{"formula": "4H-CSi", "case": "C vacancy adjacent to substitutional S on the C site, 4H polytype, charge +1, spin 1/2, on the hexagonal site of C and the quasi-cubic site of C, about Cs symmetry, nucleus: C with 4 Si at 1.85 to 1.89 Å, 1.89 Å from the atom with the most spin, mean of 2 alike", "xc": "r²SCAN on HSE06 geometries", "remark": "in a test radical the isotropic part was over 25% off the all-electron value", "isotropic ¹³C hyperfine coupling constant [MHz]": 7.30, "dipolar part of the ¹³C hyperfine interaction, (A∥ − A_iso)/2 [MHz]": 1.97}